Calculated properties

crystal	space group	system	functional	remark	⁷³Ge Fermi contact hyperfine interaction [MHz]	⁷³Ge axial hyperfine parameter b (defined by A∥ = a + 2b) [MHz]
diamond-cubic germanium	-	Sn–H defect pair (Sn_Ge–H_i), at the measured lattice, charge 0, spin 1/2, about C3v symmetry, nucleus: Ge with 4 Ge at 2.44 to 2.45 Å and 1 H at 2.77 Å, 3.97 Å from the atom with the most spin, mean of 3 alike	r2SCAN on HSE06 geometries	this charge is never the stable one; sensitive to the k-mesh; the isotropic part lacks core polarization	-24.1	-2.59
rutile GeO2	P42/mnm	Tc on Ge's site, charge 0, spin 3/2, about D2h symmetry, nucleus: Ge with 6 O at 1.86 to 1.91 Å, 3.46 Å from the atom with the most spin, mean of 4 alike	PBEsol on HSE06 geometries	the isotropic part lacks core polarization	-2.70	-0.14
zinc-blende Si0.5Ge0.5	No. 216	Nb-for-Si substitution (Nb_Si), an ordered alloy, charge 0, spin 1/2, about D2d symmetry, nucleus: Ge with 3 Si at 2.39 to 2.40 Å and 1 Nb at 2.54 Å, 2.54 Å from the atom with the most spin, mean of 4 alike	HSE06	the isotropic part lacks core polarization	15.5	0.90